Calculated properties

crystal & space group & functional & result \\
\hline
Mg$_4$Pd$_3$ & R-3, No. 148 & DFT-r2SCAN & electric field gradient V$_{zz}$ at Pd 2.43 ×10²¹ V/m²; η$_Q$(Pd) 0.90; magnitude of the Pd quadrupole coupling constant 38.7 MHz; position of the highest-frequency peak in the palladium NQR spectrum 10.4 MHz \\
BaPt$_4$Ge$_4$ & I4/m, No. 87 & DFT-r2SCAN & electric field gradient V$_{zz}$ at Ba 10.6 ×10²¹ V/m²; η$_Q$(Ba) 0.00; magnitude of the Ba quadrupole coupling constant 60.4 MHz; position of the highest-frequency peak in the barium NQR spectrum 30.2 MHz; electric field gradient V$_{zz}$ at Ge 9.12 ×10²¹ V/m²; η$_Q$(Ge) 0.19 \\
PbBi$_6$Te$_{10}$ & R-3m, No. 166 & r2SCAN+rVV10 & electric field gradient V$_{zz}$ at Pb -0.48 ×10²¹ V/m²; η$_Q$(Pb) 0.00 \\
MgAgAu2 & I4/mmm & DFT-r2SCAN & electric field gradient V$_{zz}$ at Mg -0.15 ×10²¹ V/m²; η$_Q$(Mg) 0.00; magnitude of the Mg quadrupole coupling constant 0.723 MHz; position of the highest-frequency peak in the magnesium NQR spectrum 0.217 MHz; electric field gradient V$_{zz}$ at Ag -4.31 ×10²¹ V/m²; η$_Q$(Ag) 0.00 \\
C$_{16}$H$_{22}$F$_4$I$_2$N$_2$ & P-1, No. 2 & r2SCAN+rVV10 & electric field gradient V$_{zz}$ at N -8.63 ×10²¹ V/m²; η$_Q$(N) 0.18; magnitude of the N quadrupole coupling constant 4.27 MHz; position of the highest-frequency peak in the nitrogen NQR spectrum 3.39 MHz; electric field gradient V$_{zz}$ at I 131 ×10²¹ V/m²; η$_Q$(I) 0.11 \\
CsFe$_3$(SeO$_3$)$_2$F$_6$ & P-3m1, No. 164 & r2SCAN+U & electric field gradient V$_{zz}$ at Cs 2.73 ×10²¹ V/m²; η$_Q$(Cs) 0.00; magnitude of the Cs quadrupole coupling constant 0.226 MHz; position of the highest-frequency peak in the cesium NQR spectrum 0.048 MHz; electric field gradient V$_{zz}$ at Se -34.4 ×10²¹ V/m²; η$_Q$(Se) 0.00 \\
LiCrZrS4 & Imma & DFT-r2SCAN & electric field gradient V$_{zz}$ at Li -0.059 ×10²¹ V/m²; η$_Q$(Li) 0.54; magnitude of the Li quadrupole coupling constant 0.057 MHz; position of the highest-frequency peak in the lithium NQR spectrum 0.030 MHz; electric field gradient V$_{zz}$ at Cr -1.24 ×10²¹ V/m²; η$_Q$(Cr) 0.75 \\
C13H12MnN8 & P-1 & r2SCAN+rVV10 & electric field gradient V$_{zz}$ at Mn -2.10 ×10²¹ V/m²; η$_Q$(Mn) 0.80; magnitude of the Mn quadrupole coupling constant 16.8 MHz; position of the highest-frequency peak in the manganese NQR spectrum 4.58 MHz \\